Simulation summary

| compound | space group | case | functional | mean transverse strain [%] |
|---|---|---|---|---|
| FeCu4S4 | I-42m, No. 121 | +3% [001] uniaxial strain | r2SCAN | -1.085 |
| Ga2AlAsSb2 | P3m1, No. 156 | +1.5% [0001] uniaxial strain | r2SCAN | -0.285 |
| LaRu2Si2N | I4/mmm, No. 139 | -3% [110] uniaxial strain | r2SCAN | 0.910 |
| CoNi3Ga4Ge4 | I-42m, No. 121 | -1.2% [110] uniaxial strain | r2SCAN | 0.291 |
| Au2BrI | P-421m, No. 113 | -1% [110] uniaxial strain | r²SCAN+D3(BJ) | 0.351 |
| Cu2Bi2O2SSe | P4mm | +2.4% uniaxial strain along [001] | r²SCAN+D3(BJ) | -0.649 |
| L10 CoPt | P4/mmm, No. 123 | -2.4% [110] uniaxial strain | r2SCAN | 1.582 |
| GaAlNP | P3m1, No. 156 | -0.75% [11-20] uniaxial strain | r2SCAN | 0.188 |
| CdI2-type hafnium(IV) sulfide | - | -4.5% [11-20] uniaxial strain | r²SCAN+D3(BJ) | 0.753 |
| B2NP | P-4m2, No. 115 | -2% [001] uniaxial strain | r2SCAN | 0.423 |
| rhombohedral barium bismuth oxide | - | +1.6% [0001] uniaxial strain | r2SCAN | -0.443 |
| wurtzite boron monophosphide | P63mc, No. 186 | +1% [11-20] uniaxial strain | r2SCAN | -0.082 |
| LuAuGe | P63mc, No. 186 | -1% [1-100] uniaxial strain | PBEsol | 0.373 |
| lonsdaleite elemental silicon | - | -0.5% [0001] uniaxial strain | r2SCAN | 0.071 |
| Co2NiAl | P4/mmm | -2% uniaxial strain along [110] | r2SCAN | 0.424 |
| MgCa2F6 | P-31m | -3% uniaxial strain along [0001] | r2SCAN | 0.883 |